| Crystal | Case | Method | Remark | Result |
|---|---|---|---|---|
| reaction Me-amd* → CH3NC(CH3)NCH2* + H* on Ni/Si-terminated NiSi(010) (axes b < a < c) | Me-amd: N,N'-dimethylacetamidinate | harmonic transition-state theory on rev-vdW-DF2 | this method missed its lab check on barriers; the barrier may be too low, as DFT didn't follow the whole path | log₁₀ of the forward rate constant kf (s⁻¹) at 200 °C 1.9; log₁₀ of the forward rate constant kf (s⁻¹) at 300 °C 3.7; log₁₀ of the forward rate constant kf (s⁻¹) at 400 °C 5.0; 300 °C reverse rate constant per site at unit coverages, log10(k/s⁻¹) 0.1 |
| Ni(iPr-amd)2* -> Ni(CH3CH(CH2)NC(CH3)NCH(CH3)CH3)(iPr-amd)* + H* on NiAl(110) (Al/Ni termination) precovered with 2.4 CH3 per nm² | 1.64 nm² cell, iPr-amd: N,N'-diisopropylacetamidinate | rev-vdW-DF2 | DFT didn't follow the whole path | net Bader charge of the adsorbate at the transition state -1.59 e |
| H3PO4-assisted Ge-Si hydrolysis step in aqueous etching of SiGe (modeled by the Ge(OH)3-SiH3 cluster) | with 3 extra water molecules treated explicitly, 1 mol L⁻¹ etchant, direct pathway involving no adduct | ωB97M-V/C-PCM//B3LYP-D4 | this method missed its lab check | Gibbs free energy of the reactant complex relative to the separated reactants at 25 °C 13.2 kJ/mol; transition-state free energy at 25 °C for germanium–oxygen bond formation, germanium–silicon bond cleavage and 3 hydrogen transfers, referenced to infinitely separated reactants 191.5 kJ/mol; Gibbs energy ΔG of the post-reactive complex relative to the reactants at infinite separation (25 °C) -4.5 kJ/mol |
| adsorbate-free Ta (110) facet | surface Ta atom (bonded to 10 Ta, and to Si of the adsorbate; level with the adsorbate-free surface's top heavy atom) beside reacted SiH3(NiPr2) (split into C6H14NSi (on Ta) and 3 × H (on Ta)), θ = 0.81 nm⁻² | r2SCAN on r2SCAN+rVV10 geometries | other products may be lower | ground-state q_Bader(Ta) 0.01 e; final-state Bader charge of Ta, including the core-hole charge -0.75 e |